[r2SCAN+rVV10] initially clean cubic TaN(100) after adsorption of 5.2 H atoms per nm², 0.77 nm² slab cell (remark: from a provisional projection; r2SCAN+rVV10's magnetism here may be an artefact; the slab may be too thin; the starting surface has a lower form): ICOHP(H-Ta), mean for added H bonded to 1 Ta = -4.06 eV, ⟨ICOBI⟩(H–Ta), added H, CN_Ta = 1 = 0.74